Calculated properties

V2W6CN7 (#156), P substitutional on N (P_N) (site 7 of 7), 14.3% P
functional: vdW-DF3-opt1
density of states within about 0.4 eV of the Fermi level: 0.448 states/eV per atom

PbO2 (Pnma)
functional: AM05
remark: doubtful: the average over energy may be far from the value at the Fermi level itself, and can even change the other way
density of states within about 0.4 eV of the Fermi level: 0.526 states/eV per atom

Ni5As2 (#72)
functional: DFT (LDA)
density of states within about 0.4 eV of the Fermi level: 0.686 states/eV per atom

Mo3Se3I (#148), neutral Mo-site vacancy (V_Mo), 28-atom cell
functional: DFT-HSE06
remark: doubtful: the average over energy may be far from the value at the Fermi level itself, and can even change the other way
density of states within about 0.4 eV of the Fermi level: 0.211 states/eV per atom

Cu5Se2O (#11), I substitutional on Se (I_Se), 1 in 8
functional: DFT (LDA)
density of states within about 0.4 eV of the Fermi level: 0.344 states/eV per atom

YPdAu4 (#160), Pt substitutional on Pd (Pt_Pd), 12.5% Pt
functional: DFT-r2SCAN
density of states within about 0.4 eV of the Fermi level: 0.401 states/eV per atom

Ba3Os2RuRh3P6 (#22)
functional: DFT-HSE06
density of states within about 0.4 eV of the Fermi level: 0.288 states/eV per atom
energy of mixing from BaRuRhP2 and BaOsRhP2 in the I-4m2 structure: -2.039 meV/atom

Ca2IrB (R3m), Al substituting for B, 1 in 13
functional: DFT-HSE06
density of states within about 0.4 eV of the Fermi level: 0.433 states/eV per atom

SrPtGa6 (P4/mmm), neutral Ga-on-Pt antisite, 32-atom cell
functional: AM05
remark: doubtful
density of states within about 0.4 eV of the Fermi level: 0.266 states/eV per atom

Pt2Se3Te (#10), neutral Te-site vacancy (V_Te), 24-atom cell
functional: SCAN+rVV10
density of states within about 0.4 eV of the Fermi level: 0.290 states/eV per atom

AgCo4MnTe7Se (#160)
functional: DFT-PBEsol
density of states within about 0.4 eV of the Fermi level: 0.436 states/eV per atom
spin polarisation near the Fermi level: -4.45 %
largest spin moment on one atom: 3.421 μB
energy of mixing from AgCo4MnSe8 and AgCo4MnTe8 in the F-43m structure: 9.035 meV/atom

Zr4InN (#10), neutral N-site vacancy (V_N), 24-atom cell
functional: r2SCAN+rVV10
density of states within about 0.4 eV of the Fermi level: 0.763 states/eV per atom

Cu2In3Ga (P-4m2), Sn substituting for In (site 2 of 3), 1 in 12
functional: DFT-PBEsol
density of states within about 0.4 eV of the Fermi level: 0.314 states/eV per atom

Hf2CN (#160), neutral Hf-site vacancy (V_Hf) (next to 1 C and 3 N), 28-atom cell
functional: DFT-HSE06
density of states within about 0.4 eV of the Fermi level: 0.192 states/eV per atom

AgAl6 (#166), Li substitutional on Ag (Li_Ag), 1 in 4
functional: DFT-HSE06
density of states within about 0.4 eV of the Fermi level: 0.299 states/eV per atom

Mn2FePtPd8 (Cm)
functional: DFT-HSE06
density of states within about 0.4 eV of the Fermi level: 0.450 states/eV per atom
spin polarisation near the Fermi level: -47.44 %
largest spin moment on one atom: 4.407 μB